HfZrO4 (Pc), Ga on Hf's site next to W on Hf's site, an ordered alloy, in its lowest form at each charge by r²SCAN (remark: not checked against measurements) => (0/-) acceptor level above the valence band 3.12 eV, pressure derivative of the (0/-1) level position above the valence-band maximum 12 meV/GPa, pressure coefficient of the depth of the (0/-1) charge transition level below the conduction band edge 1 meV/GPa
Sc_S defect in a free-standing 2H-MoS2 monolayer by HSE (remark: such values missed their lab check) => (+/0) donor level above the valence band 0.52 eV, (+/0) donor level below the conduction band 1.70 eV, ε(+1/0) vs. vacuum -5.86 eV, (0/-) acceptor level above the valence band 1.66 eV, (0/-) acceptor level below the conduction band 0.56 eV, ε(0/-1) vs. vacuum -4.71 eV
quartz (silicon dioxide) (No. 154), fluorine interstitial, spin-polarized, total moment 0 μB at charge state +1 and 1 μB at charge state 0, not the lowest-energy structure but a metastable one at charge state 0 by HSE (remark: the same atoms are lower as another defect) => (+/0) donor level above the valence band 1.13 eV, (+/0) donor level below the conduction band 6.70 eV
baddeleyite-type hafnia, iron interstitial, total spin moment of 3 μB in the +3 charge state and 4 μB in the +2 charge state by HSE => (3+/2+) triple donor level above the valence band 1.80 eV, (3+/2+) triple donor level below the conduction band 3.92 eV